Calculated properties

crystal  theory  magnetic moment [μB per atom]
rutile PbO₂  r²SCAN  0.0